According to LC-ωPBE-D3(BJ)/SMD//B3LYP-D4, SiH3-SiH3 as a silicon cluster model, Si-Si bond oxidized by HO2⁻(aq) (6 extra explicit H2O, [etchant] = 1 M, multistep oxidation, not the lowest path found) (remark: this method missed its lab check) has a Gibbs energy of activation at 25 °C taken as the largest increase from the reactants or any preceding minimum of 100.4 kJ mol⁻¹. At the HSE06 hybrid DFT level, a vacancy–vacancy defect pair (Vac(O)–Vac(O)) in theta-Al2O3 (C2/m) (charge -1, spin 1/2, on the O site with 3 Al at a mean 1.83 Å and the O site with 3 Al at a mean 1.79 Å, about C1 symmetry, nucleus: Al with 4 O at 1.89 to 2.07 Å, with the most spin) shows an aluminum-27 nuclear quadrupole coupling eQV_zz/h of -9.32 MHz, a quadrupolar asymmetry parameter ηQ of 0.76, a net spin within the atom's Voronoi cell of 0.215 electrons, a s-projected spin magnetization within the atom's PAW sphere of 0.080 electrons, an atomic p spin population ρp (PAW sphere) of 0.038 electrons and a Nd↑ − Nd↓ in the atom's PAW sphere of 0.003 electrons. At the r2SCAN meta-GGA level, an O atom (bonded to 3 Ga; 3.16 Å from the defect) at interstitial H (charge +1; as a hydroxyl; nearest metals Ga at 2.3 Å, Ga at 2.4 Å, Ga at 2.7 Å, Ga at 2.7 Å and Ga at 3.0 Å) in amorphous Ga2O3 (remark: not checked against measurements; a learned potential made the glass; without the cell's charged background, about 0.2 eV higher per unit of positive charge; with the core hole its sign may differ) shows an initial-state O 1s core-level binding energy shift relative to the O average in the defect-free film of 0.04 eV and an O 1s binding energy shift without final-state effects, relative to the same atom in the absence of the defect of 0.29 eV. At the LDA on r²SCAN+rVV10 geometries level, an unsupported 8-cation-layer (101) slab cleaved from ferroelectric o-Hf0.5Zr0.5O2 (Pca21) (spontaneous polarization along c, Hf/Zr/Hf/Zr plane sequence, top and bottom surfaces each with 3 HF added per 37 Å²) (remark: not checked against measurements) shows a bulk energy difference ΔE, parent phase minus monoclinic (P21/c) phase of 43.3 meV per cation. According to DFT (PBEsol), the band of the bend of OH bonded to Si (mixed with the motion of the slab's own bonds; the higher in wavenumber of 2 such; one mode per cell) at the reacting site before the step O-H* + Si(nPr)Cl3 → O-Si(nPr)Cl2* + HCl on a-SiO2 (4.1 OH/nm²) (cell area 1.5 nm²) (remark: not checked against measurements; one small patch, and a learned potential made the glass; less sure, as it couples to atoms that were held; rough, from few k-points) has an IR band intensity per simulation cell (sum over both field directions parallel to the surface) of 280 km/mol. According to ωB97M-V//r²SCAN+rVV10, HNMe2 adsorbed on Ge(110), with one H on each top Ge atom (molecularly adsorbed at 0.74 per nm²) (remark: not checked against measurements) has an Ead (negative values indicate attraction to the surface) of -0.36 eV. According to r²SCAN+rVV10, a surface Hf atom (bonded to 4 F and 4 O; 2.2 Å below the adsorbate-free surface's top heavy atom) beside intact adsorbed MeSH on monoclinic HfO2 (-111) surface after fluorination (18.3 × 10¹⁴ F atoms/cm²) (coverage = 0.76/nm2) (remark: the surface is metastable, as it has a lower form; a bond of the surface opens) has a length of the shortest hafnium–fluorine bond of 1.90 Å, a longest Hf-F bond distance of 2.23 Å, a length of the shortest hafnium–oxygen bond of 2.10 Å and a longest Hf-O bond distance of 2.39 Å. At the HSE06 ΔSCF on r²SCAN+rVV10 geometries level, a C atom (bonded to 3 H and C; one of 2 alike) of intact adsorbed acetylacetone (enol) on clean GaAs(110) (coverage = 0.74/nm2) (remark: not checked against measurements) shows a C 1s core-level shift relative to C bonded to 3 H and C in gas-phase Hacac, averaged over 2 such atoms of -0.60 eV. At the PBEsol on HSE06 geometries level, an iron–lithium defect pair (Fe(Ga)–Li(i)) in wurtzite GaN (charge 0, spin 2, about Cs symmetry, nucleus: Ga with 4 N at 1.91 to 1.96 Å, 3.15 Å from the atom with the most spin, mean of 2 alike) (remark: the isotropic part lacks core polarization) shows a Fermi contact term for ⁶⁹Ga of 14.3 MHz and an axial hyperfine coupling constant b of ⁶⁹Ga (with A∥ = a + 2b) of 1.21 MHz. At the harmonic transition-state theory on r²SCAN+rVV10//rev-vdW-DF2 level, the reaction Ir(EtCp)(cod)* + O* → Ir(cyclo[C(CHCH3)CHCHCHCH])(cod)* + OH* on Ir(211) precovered with 7.7 O per nm² (1.82 nm² cell, cod: 1,5-cyclooctadiene) (remark: the same calculation in rev-vdW-DF2 missed its lab check on clean surfaces' barriers; may be too fast, as any rise to the separated fragments isn't counted) shows a log10 k_fwd (s⁻¹ per site, unit coverages) at 200 °C of 5.3, a log10 k_fwd (s⁻¹ per site, unit coverages) at 300 °C of 6.7 and a log10 k_fwd (s⁻¹ per site, unit coverages) at 400 °C of 7.7. According to PBEsol ΔSCF on r²SCAN+rVV10 geometries, an N atom (bonded to H and 2 C, and to Ti of the surface) of intact adsorbed HNMe2 on bare, unpassivated (101) surface of the anatase polymorph of TiO2 (coverage = 0.86/nm2) has a BE(N 1s) relative to E_vac of the surface prior to adsorption (single-line experimental calibration) of 405.44 eV. At the transition-state theory with Eckart tunneling on ωB97M-V//ωB97X-D3(BJ) level, the gas-phase ligand exchange Rh(acac)(cod) + AlI3 → Rh(cod)I + Al(acac)I2 (acac: acetylacetonate, cod: 1,5-cyclooctadiene) (remark: not checked against measurements; a far lower saddle may exist; overstated, as the saddle lies below the reactants; another path may be far faster) shows a log₁₀[k∞(100 °C)/(cm³ molec⁻¹ s⁻¹)] of -10.2, a log₁₀[k∞(200 °C)/(cm³ molec⁻¹ s⁻¹)] of -11.4, a log₁₀[k∞(300 °C)/(cm³ molec⁻¹ s⁻¹)] of -12.3 and a log₁₀[k∞(400 °C)/(cm³ molec⁻¹ s⁻¹)] of -12.9. According to PBEsol on r²SCAN geometries, a lattice F atom given an initial recoil energy in AlF3 (176-atom α-AlF3 supercell at 0 K, 2-fold Al-coordinated recoil atom, direction ≈ [0001] + 3°, 54° to the nearest bond, b = 0.8 Å for the F atom 4.1 Å ahead, one trajectory, T_recoil = 15.7 eV) (remark: not checked against measurements) has a trajectory maximum of E_pot − E_pot(perfect crystal) of 11.12 eV. According to DD-r²SCAN, interstitial F next to interstitial F in InGaZnO4 (P2/m) (with its cations ordered, net spin 0 μB at charge 0 and 1 μB at charge -1, in a metastable form at charge 0) (remark: a lower electronic state was found; it has rearranged away from the named sites; one charge is never the lowest (negative U); from an extrapolated curve; such values missed their lab check) has a Franck–Condon relaxation energy in charge state -1 after a vertical transition from charge state 0 of 6.53 eV. According to RPBE, an ordered alloy with Ti on 1 of 16 Ru sites in Ru (P63/mmc) (neutral Ru15Ti cell of symmetry P-6m2, in tension along [0001], other stresses relaxed) has a true tensile stress σ at ε = 1% of 4.67 GPa, a true tensile stress σ at ε = 2.5% of 11.1 GPa, a true tensile stress σ at ε = 5% of 20.3 GPa, a true tensile stress σ at ε = 7.5% of 27.8 GPa, a true tensile stress σ at ε = 10% of 32.1 GPa and a true tensile stress σ at ε = 12.5% of 32.7 GPa. According to r²SCAN on r²SCAN+rVV10 geometries, the reaction Ge-Se + HF → Ge-F + H-Se of one molecule with one Ge-Se bond in amorphous-phase GeSe (one typical site, bond length 2.37 Å, attacked Ge bound to 2 Se and 2 Ge, leaving Se bound to 2 Ge with a bond angle of 107°) (remark: barely checked against measurements; a learned potential made the glass; probably about 0.2 eV too low, to judge by coupled cluster on molecules) has a barrier height ΔE‡ relative to the infinitely separated molecule and glass of 1.22 eV. At the ωB97M-V//r²SCAN+rVV10 level, W(NtBu)2(NMe2)2 adsorbed on bare bixbyite Y2O3(111) (coverage 0.52 per nm², intact) (remark: not checked against measurements) shows an Ead (negative values indicate attraction to the surface) of -2.90 eV. At the r2SCAN meta-GGA level, interstitial O atom in the vicinity of the SiO2/Si3N4 interface (d = 5.8 Å into a-SiO2 (interface 1), coordination 1 O + 1 Si for charge 0 and 2 Si for charge -2) (remark: one site in one model; a metastable level in HSE06; its depth differs with its charge; the same calculation in HSE06 missed its lab check) shows a (0/-1) charge transition level above the a-Si3N4 VBM of 0.44 eV. According to LAK on r²SCAN geometries, an O atom (neighbours Ga at 1.84 Å (which has 4 O), Zn at 1.91 Å (4 O), Zn at 1.96 Å (4 O); 3.57 Å from the defect) at an O vacancy holding one H (charge -1; as H on metal; the missing O was bonded to 2 Ga and 1 Zn; nearest metals Ga at 1.7 Å, Zn at 1.9 Å, Ga at 2.5 Å, Zn at 3.2 Å and Ga at 3.3 Å) in amorphous In-Ga-Zn oxide (In:Ga:Zn = 1:3:6) (remark: such values missed their lab check; a learned potential made the glass; it may ionize in a larger cell; metals trap two of the electrons, and in HSE06 such forms are almost never as stable as charge +1) has a NQCC C_Q for ¹⁷O of 2.84 MHz and a ηQ of 0.19. According to r2SCAN meta-GGA, an O atom (bonded to 1 In and 2 Ga; 3.04 Å from the defect) at an O vacancy (charge +2; the missing O was bonded to 3 In and 1 Ga; nearest metals Ga at 2.0 Å, In at 2.3 Å, In at 2.7 Å, In at 2.8 Å and In at 3.1 Å) in amorphous In-Ga mixed oxide with a molar In-to-Ga ratio of 3:1 (remark: such values missed their lab check; a learned potential made the glass) has a NQCC C_Q for ¹⁷O of 5.55 MHz and a ηQ of 0.19. At the HSE06 ΔSCF on r²SCAN geometries level, a chlorine–oxygen defect pair (Cl(C)–O(i)) in 4H-SiC (4H polytype, charge +3, on the C site with 4 Si at 1.88 to 1.90 Å, atom: O with 1 C at 1.43 Å and 1 Si at 1.62 Å, part of the defect) (remark: such values missed their lab check) shows an O 1s core-level shift with respect to O_C in the +2 charge state of -1.14 eV. At the r²SCAN + transition-state theory level, the Cl dopant at the O site of amorphous In-Zn-O with cation ratio In:Zn = 1:5 (average over sites) (remark: a learned potential made the glass; not checked against measurements; a lower hop is often missed; one hop doesn't show how mobile it is) shows a log10 k_hop for Cl relocating by its lowest-barrier hop, k in s⁻¹, q = +1, 100 °C of -3.2, a log10 k_hop for Cl relocating by its lowest-barrier hop, k in s⁻¹, q = +1, 250 °C of 1.3 and a log10 k_hop for Cl relocating by its lowest-barrier hop, k in s⁻¹, q = +1, 400 °C of 3.8. According to PBEsol on HSE06 geometries, a sulfur–scandium defect pair (S(N)–Sc(Al)) in w-AlN (charge 0, spin 1/2, about Cs symmetry, nucleus: Al with 3 N at 1.85 to 1.87 Å and 1 S at 2.19 Å, 3.71 Å from the atom with the most spin, mean of 2 alike) (remark: rough, as it's sensitive to the k-mesh; the isotropic part lacks core polarization) has a ²⁷Al isotropic hyperfine coupling constant of 4.36 MHz and a ²⁷Al anisotropic hyperfine constant b (A∥ = a + 2b) of 1.32 MHz. According to HSE06 hybrid DFT, a selenium antisite on the zinc site (Se(Zn)) in cubic ZnSe (total magnetic moment 0 μB for q = +2 and 1 μB for q = +1) (remark: the carrier changes its orbital on the way; from an extrapolated curve; such barriers missed their lab check, and real ones can be far lower) has a classical electron capture barrier at charge +2 from the configuration coordinate diagram of 0.40 eV. According to rev-vdW-DF2, the reaction RhO(CH2CHCHCH2)* → Rh(CH2CHCHCH2)* + O* on Rh(100) (remark: this method puts whole depositions too far uphill) has a ΔE of reaction with adsorbates at infinite separation of -0.02 eV. According to PBE0-D3(BJ)/SMD//B3LYP-D4, aqueous Si–N hydrolysis of the Si(OH)3-NHSi(NH2)3 cluster model of SiN_x with water as the attacking species (in neat water with 3 additional explicit waters, associative route) (remark: this method missed its lab check; the change with temperature is unreliable; ωB97M-V's Si-N barriers are far below those from measured etch rates) has a log10 of the Eyring rate constant per bond (s⁻¹) in pure water at 80 °C of 1.0 and a log10 of the Eyring rate constant per bond (s⁻¹) in pure water at 160 °C of 1.6. At the HSE06 on HSE06+D3(BJ) geometries level, an Al atom (bonded to 5 O at 1.72 to 2.08 Å; 1.9 Å from the defect's centre; 2.1 Å into the amorphous Al2O3 from the interface) at an O dangling bond (backed by two Al) (charge 0; spin moment 1 μB; 1.7 Å into the amorphous Al2O3 from the interface) in a stack of a-Al2O3 on monolayer MoS2 (remark: one small model of the interface) shows an IAO partial charge on Al in the ground state of 1.30 e. At the PBEsol ΔSCF on r²SCAN+rVV10 geometries level, a Si atom (in C3H9Si; bonded to 3 C, and to Si and Ti of the surface) of reacted SiMe3(OMe) (split into C3H9Si (on Si and Ti) and CH3O (on Ti)) on TiSi2(001) (Strukturbericht C54, clean surface) (coverage = 0.64/nm2) (remark: not checked against measurements; the thin slab distorts; the surface is metastable, as it has a lower form; other products may be lower) shows a core-level Si 2p3/2 binding-energy shift (relative to Si bonded to O and 3 C in gaseous SiMe3(OMe), after adding the adsorbate-free surface's work function) of -2.31 eV. According to rev-vdW-DF2//r²SCAN+rVV10, the etch step F2(g) → F (on its neighbour Si) + F (on the site's own Si), with the surface's Si-Si and Si-Si (the named bond) parted, and Si-Cl formed (the first reaction of F2 near the Si-Si back bond of (*Si)2SiCl2; once the site has reacted with 1 Cl2) on Si(111) terminated with one Cl per outermost Si atom (1.15 nm² surface cell) (remark: r2SCAN+rVV10 missed its lab check on barriers; a structure isn't fully relaxed; an adsorbed atom starts beneath the surface; another bond may react more easily; includes the strain of a crowded layer) has a forward activation barrier starting from the adsorbed reactant of 0.41 eV, a TS energy relative to separated reactants of 0.30 eV, an activation barrier in the reverse direction of 7.49 eV and an effective activation energy Ea,eff (largest uphill climb from any state to a later one) of 0.41 eV. According to HSE06 ΔSCF on r²SCAN geometries, a nitrogen–phosphorus defect pair (N(O)–P(Ge)) in hexagonal GeO2 (charge 0, atom: N with 1 P at 1.54 Å and 1 Ge at 1.76 Å, part of the defect) (remark: such values missed their lab check) has a N 1s core-level shift with respect to N_O in the -1 charge state of 1.38 eV. According to rev-vdW-DF2, CCHCHCHCCHCHC* dissociation into CHCHCCHCHC* and CHC* on Pt(111) (remark: this method missed its lab check) has an Ea from the adsorbed reactant of 1.34 eV. According to r²SCAN on r²SCAN+rVV10 geometries, Si dopant on the Hf site at the 180° (010) domain wall in orthorhombic Pca2_1 HfO2 (tetragonal pattern maintained, polar layers aligned, -2% biaxial strain orthogonal to the polar axis, defect charge q = 0, located at (0, 0, 0) of the non-polar parent cell, one defect per 52 Å² of wall) (remark: not checked against measurements; the wall slides freely from some places; the wall is held partway through a step, so it depends on the defects' spacing) has a binding energy of the defect to the domain wall, positive for attraction of 0.705 eV.